First-principles data

r2SCAN gives a neutral vacant Si site (Va$_{\mathrm{Si}}$) in pabstite (BaO$_{9}$Si$_{3}$Sn) (Si-rich) a formation energy E$_{f}$ of 13.2 eV.